Calculated properties

crystal	symmetry	case	method	remark	magnetic moment [Bohr magnetons per atom]	measured
rhombohedral MgFeF6	R-3	-	HSE06	-	0.50	-
rhombohedral gadolinium orthogallate (GdGaO3)	R-3c	-	HSE06	-	1.40	-
cubic Mo3Co	Pm-3n	-	LDA	-	0.23	-
orthorhombic VPd3Au2	Cmmm	-	optB86b-vdW	not the ground state	0.27	-
monoclinic Na2Ni3	C2/m	-	r2SCAN	-	0.37	-
LaCoNiP2	I-4m2	-1% biaxial strain in the (001) plane	HSE12	doubtful: it relaxed to a cell whose proportions differ from the given one's by over 8%	0.45	-
cubic Ba2IrPdO6	Fm-3m	-	PBEsol	not the ground state	0.33	-
cubic CoNi3S4	P-43m	-	r2SCAN+rVV10	-	0.17	-
cubic Ni7Ge	Fm-3m	+3.6% biaxial strain parallel to (001), zero out-of-plane strain	optB88-vdW	-	0.32	-
beta-cobalt(II) pyroarsenate	-	under 5 GPa pressure	PBEsol+U+SOC	-	0.54	-
FeB-type manganese monoboride	Pnma	-	PBEsol	-	0.87	saturation moment per atom 0.96 μB
trigonal Fe7Al2	P-3m1	+1.2% isotropic strain within the (0001) plane	r2SCAN+rVV10	-	1.93	-
Ti3V2WRh3Ga3	Imm2	-	LDA	-	0.54	-
tetragonal Hf4CoPd	P4/mmm	-	r2SCAN+SOC	-	0.11	-
orthorhombic copper(II) metasilicate (CuSiO3)	Pmma	+3% [010] uniaxial strain, lateral dimensions fixed	rMS-RPBEl	not the ground state	0.20	-
orthorhombic La2Co4Sb3As	Amm2	-	r2SCAN+rVV10	-	0.39	-
YCo2SiP	I4mm	-	r2SCAN+SOC	-	0.26	-
triclinic Ti4CoIrAl4	P-1	-	LDA	-	0.00	-
trigonal Cu3AlNi2	P3m1	at the lattice parameters of Ru3AlNi2	HISS	-	0.24	-
hexagonal ScMnGe	P-62m	-	optB88-vdW	-	0.82	-
InMnVH6	P312	-	PBEsol+SOC	-	0.11	-
hcp Co	P63/mmc	+3% shear strain between [1-100] and [0001]	AM05	-	1.61	unstrained Co (hcp, P63/mmc): saturation moment per atom 1.71 μB
orthorhombic Ta2Mn2IrRh3	Fmmm	-	PBEsol	-	0.52	-
rhombohedral PdNiF6	R-3	-	LDA+U	-	0.25	saturation moment per atom 0.177 μB (LiSbF6 type, 4.2 K, magnetization vs 1/H)
cubic PdNi	Pm-3m	-	PBEsol	-	0.47	-
tetragonal HfTi2Ag3	P4/mmm	at the lattice parameters of HfTi2Zn3	optB88-vdW	-	0.34	-
monoclinic MgMnSe2	Cm	-	rev-vdW-DF2	not the ground state	1.25	-
tetragonal KVF2Cl2	P4/mmm	-	PBEsol+U	-	0.33	-
CrMn2Ni	P4/mmm	-	PBEsol+SOC	doubtful	1.19	-
Ni2GeO4	Fd-3m	+1% biaxial strain in the (001) plane	PBEsol	-	0.57	-
CoSiO3	Pmma	-	PBEsol+SOC	-	0.60	-
cubic CrNi3	Pm-3m	at the lattice parameters of CrIr3	SCAN+rVV10	doubtful: the cells may be in different spin or electronic states, so their differences needn't come from the stated change	1.17	-